orthorhombic CoMnB [Fmmm] | PBE | magnetic moment per atom 0.70 Bohr magnetons per atom
tetragonal Ni4Pt6CoFe [I4/mmm] | PBEsol | magnetic moment per atom 0.78 Bohr magnetons per atom
MoFe2B4 [Immm], (001) surface, 18.9 Å film | PBE | magnetic moment per atom 0.29 Bohr magnetons per atom
hexagonal FeSe (10-10) surface [P6_3mc], 13.5 Å thick layer | LDA (remark: not the ground state) | magnetic moment per atom 1.17 Bohr magnetons per atom
tetragonal Al4Ni2CoPt [P4mm] | SCAN | magnetic moment per atom 0.09 Bohr magnetons per atom
monoclinic Ni2Pd (001) surface [C2/c], 4.2 Å thick layer | PBEsol | magnetic moment per atom 0.60 Bohr magnetons per atom
Fe2SnSi [P-6m2] | PBEsol | magnetic moment per atom 0.64 Bohr magnetons per atom
Co, (0001) slab, thickness ≈ 10 Å, Al substituted for the outermost Co | PBEsol | magnetic moment per atom 0.85 Bohr magnetons per atom
orthorhombic Fe4TeSeO12 [Cmmm] | revPBE | magnetic moment per atom 0.31 Bohr magnetons per atom
ScHfCo2 [Fm-3m], (110) surface, 8.9 Å film | PBE | magnetic moment per atom 0.03 Bohr magnetons per atom
VBr3 [R-3], sheet, 1 layer | LDA+U | magnetic moment per atom 0.50 Bohr magnetons per atom
orthorhombic CuSO4 [Cmcm] | PBEsol | magnetic moment per atom 0.17 Bohr magnetons per atom
L12 NiFe3 [Pm-3m] | LDA | magnetic moment per atom 2.14 Bohr magnetons per atom
NiAs-type CrSe (10-10) surface [P6_3/mmc], 6.5 Å thick layer | BLYP (remark: not the ground state) | magnetic moment per atom 1.99 Bohr magnetons per atom
cubic Mn2RbKF6 [Fm-3m] | r2SCAN (remark: not the ground state) | magnetic moment per atom 1.00 Bohr magnetons per atom
orthorhombic CrGeTe2 (001) surface [Pnnm], 8.2 Å thick layer | PBE | magnetic moment per atom 1.00 Bohr magnetons per atom
cubic LiPd2Mn (110) surface [Fm-3m], 8.5 Å thick layer | PBEsol | magnetic moment per atom 1.16 Bohr magnetons per atom
FeW3Co2Ni2 [Cmm2] | LDA | magnetic moment per atom 0.22 Bohr magnetons per atom
NiAs-type CrTe (11-20) surface [P6_3/mmc], 8.1 Å thick layer | HSE06 | magnetic moment per atom 2.00 Bohr magnetons per atom
orthorhombic NiPdCoFe3 (010) surface [Amm2], 7.3 Å thick layer | rev-vdW-DF2 | magnetic moment per atom 1.81 Bohr magnetons per atom
hexagonal ZnNiCo3La [P-6m2] | PBE | magnetic moment per atom 0.61 Bohr magnetons per atom
cubic MnS (110) surface [Fm-3m], 6.8 Å thick layer | LDA | magnetic moment per atom 1.69 Bohr magnetons per atom
rhombohedral FeNi (10-10) surface [R-3m], 4.3 Å thick layer | PBEsol | magnetic moment per atom 1.75 Bohr magnetons per atom
Fe3Pt3Sb2As [P-6] | r2SCAN | magnetic moment per atom 0.97 Bohr magnetons per atom